Calculated properties

A F_O center in Bi3O2S3 (No. 139) was studied in r2SCAN+rVV10 with HSE06 band edges (remark: further charges may be stable), where its transition level above valence band (+1/0) equals 0.84 eV and its transition level below conduction band (+1/0) equals 0.00 eV.
Within r2SCAN with HSE06 band edges, a Vac_B center in B3O9RbZn4 (No. 13) (site 2f at 0.5 0.65 0.25, in the growth that favours it most) (remark: further charges may be stable) is found to have a formation energy with Fermi level in mid gap of 4.38 eV.
Within r2SCAN+U, a random alloy of GdV0.125Al0.875O3 (Pnma) is found to have a volume of 10.5 Å³ per atom.
a N9ScTi9(001) slab (No. 2) (top layer a half layer of N, then 2 Ti) was studied in r2SCAN, where its outer atoms move out from slab middle (N) equals -0.15 Å.
When GaN (P63mc) is measured, the electron affinity is 4.1 eV (n-type). Within r2SCAN, a NaCl-type GaN(100) slab (top layer GaN, then GaN, from the bulk band edges) is found to have an electron affinity of 3.66 eV.
Within r2SCAN, Ga2GeO4 (No. 40) is found to have a nearest neighbours (Ga–O) of 1.78 Å and a nearest neighbours (Ge–O) of 1.91 Å.
Within HSE06, N on O's site next to interstitial Li in monoclinic HfO2 (P21/c) (remark: N_O–Li_i(+6) may not be converged; shallow levels aren't counted) is found to have a highest stable charge of 6 e.
Within r2SCAN with HSE06 band edges, Al on Ge's site in TiGeO4 (Cmmm) (remark: further charges may be stable) is found to have a transition level above valence band (0/-1) of 0.31 eV and a transition level below conduction band (0/-1) of 2.58 eV.
Within r2SCAN with HSE06 band edges, a F_O center in CrVO4-type InO4P (site 8f at 0 0.25 0.06) (remark: further charges may be stable) is found to have a zero phonon line (hole capture at charge 0) of 3.64 eV, a relaxation energy (hole capture at charge 0) of 1.52 eV, a mean phonon energy (hole capture at charge 0) of 67 meV, a lower bound on the Huang Rhys factor (hole capture at charge 0) of 22.7, a classical barrier to nonradiative capture (hole capture at charge 0) of 0.74 eV and an emission peak if radiative (hole capture at charge 0) of 2.12 eV.
a monoclinic Cu2GeS3(11-1) slab (top layer CuGe, then 2 S and CuGe and, on the other side, top layer 2 S, then 2 Cu) was studied in r2SCAN, where its mean surface energy equals 0.56 J/m² and its mean tensile surface stress averaged over directions equals 0.1 N/m.
Within DD-RSH-CAM, La on W's site in beta-La2WO6 (P212121) (site 4a at 0.04 0.38 0.13) is found to have a transition level above valence band (+3/+2) of 2.07 eV, a transition level below conduction band (+3/+2) of 3.73 eV, a transition level above valence band (+2/+1) of 2.22 eV, a transition level below conduction band (+2/+1) of 3.57 eV, a transition level above valence band (+1/-1) of 2.43 eV and a transition level below conduction band (+1/-1) of 3.37 eV.
Ba and Ca on each other's sites in Ba3CaIr2O9 (C2/c) (charge: 0) was studied in r2SCAN, where its energy to exchange two nearby atoms equals 3.38 eV.